Q: What does a learned potential, at 300 K with vibrations, on a structure that the potential relaxed and DFT didn't give for Ti5N2 [C2/c]?
A: The volume at 300 K from a machine-learned potential including vibrational effects is 13.19 Å^3/atom.

Q: What does a learned potential, at 300 K with vibrations, on a structure that the potential relaxed and DFT didn't give for PtMo24W7 [Fm-3m]?
A: The volume at 300 K from a machine-learned potential including vibrational effects is 15.64 Å^3/atom.